{"formula": "Zr at the (11-23)[1-100] symmetric tilt grain boundary of hcp Ru", "case": "one solute atom per 0.83 nm²", "xc": "r²SCAN", "remark": "not checked against measurements; the host has moments that may be an artifact", "energy change on moving the solute from a substitutional site in bulk Ru to the free-surface site where cleavage leaves it [eV]": -1.82}
{"formula": "S at the coincidence interface of Ru(0001) with N-terminated WC-type TaN(0001)", "case": "one solute atom per 1.01 nm², matched at 16:13 surface cells, rotated by 13.9°, TaN strained by 2.2% and 2.2%", "xc": "r²SCAN", "remark": "not checked against measurements; an idealized interface, with no sites tried inside the TaN; the fracture surfaces are metastable", "fracture-surface segregation energy of a solute in Ru, from a bulk substitutional site to the Ru fracture surface, negative if bound [eV]": -4.76}
{"formula": "S at the coincidence interface of Ru(0001) with TiN(001)", "case": "one solute atom per 1.01 nm², matched at 16:11 surface cells, rotated by 4.3°, TiN strained by 3.1% and -0.2%", "xc": "r²SCAN", "remark": "not checked against measurements; an idealized interface, with no sites tried inside the TiN", "fracture-surface segregation energy of a solute in Ru, from a bulk substitutional site to the Ru fracture surface, negative if bound [eV]": -4.84}